Computed values

We ran r2SCAN meta-GGA on LuNiGa4 (space group Cmcm, No. 63) and found that its bulk modulus B is 103 GPa.
When Al14Sb17 (space group R3m, No. 160) is calculated with r²SCAN+rVV10, the atomic volume is 29.9 A^3/atom.
We ran r2SCAN meta-GGA on In8Ga6AlMoF32 (space group P1, No. 1) (remark: the magnetic order is undecided) and found that its maximum local magnetic moment is 1.68 Bohr magnetons, its spontaneous magnetization is 0.05 T and its energy by which FM order is favored over the best competing order is 0.0 meV per magnetic atom.
We ran r2SCAN meta-GGA on the (110) facet of tantalum pentoxide (Ta2O5) (space group C2/m, No. 12) and found that its surface energy is 0.78 J/m^2.